## La$_6$P$_5$Te (C2/m, #12)
r2SCAN+rVV10 results
⟨q$_{Bader}$⟩(La): 1.68 e
⟨q$_{Bader}$⟩(P): -1.76 e
⟨q$_{Bader}$⟩(Te): -1.28 e